We ran r2SCAN on boron replacing magnesium (B_Mg) in rock-salt MgO (charge -1, B relaxed off the site) and found that its distance from B to O (the nearest O among the neighbors of B and of its starting site) is 1.37 Å, its stretching force constant between B and O (the nearest O among the neighbors of B and of its starting site) is 24.9 eV/Å², its distance from B to O (the 2nd to 5th nearest O among the neighbors of B and of its starting site) is 2.41 Å, its stretching force constant between B and O (the 2nd to 5th nearest O among the neighbors of B and of its starting site) is 1.5 eV/Å², its distance from B to O (the 6th nearest O among the neighbors of B and of its starting site) is 2.94 Å and its stretching force constant between B and O (the 6th nearest O among the neighbors of B and of its starting site) is 1.4 eV/Å².